Experiment gives SrSiO3 (C2/c) a formation enthalpy of -1633.9 kJ/mol (298 K).
Task: estimate the MACE-MPA-0+D3(BJ) (machine-learned potential) result for α-strontium metasilicate in C2/c.
Answer: formation energy -3.26 eV per atom

Task: estimate the hybrid DFT (HSE06) result for a (11-20)-oriented surface of rhombohedral S2SeY4 in R-3m (7.7-Å-thick slab).
Answer: theoretical band gap 0.00 eV

Task: estimate the HISS result for the (100) surface of Zr2ZnN in Cmcm (4.9 Å film).
Answer: theoretical band gap 0.00 eV

Q: What does DFT-PBEsol give for Ga_Ge (site 2 of 3) in trigonal Ge6Ni6Zr in P-31m (sublattice concentration 1/18)?
A: The substitution energy is -0.26 eV.